{"formula": "ordered Hg0.5Zn0.5Se", "sg": "Pna21", "case": "(100) surface", "xc": "r2SCAN meta-GGA", "surface energy [J/m²]": 0.25}